DFT results

[derived from HSE06, and from the study of self-trapping (r²SCAN, with the carrier's self-interaction removed), with any spin-orbit correction] Be2H6Mg (Ibam): computed band gap, with any spin-orbit shift, less the depth of the self-trapped hole's level = 2.88 eV